DFT results

Compound & Space group & System & Method & Specific surface energy [J m-2] \\
\hline
Nb5Ge3 & I4/mcm & (001) surface & r2SCAN & 2.0 \\
Zr$_3$PbC(1 3 0) slab & #63 & - & r2SCAN & 1.6 \\
Ta$_2$V$_3$Mn(10$\bar{1}$1) slab & #166 & spin-restricted & PBEsol & 3.4 \\
Y4TlS2 & Cmcm & (130) surface & r2SCAN+rVV10 & 1.0 \\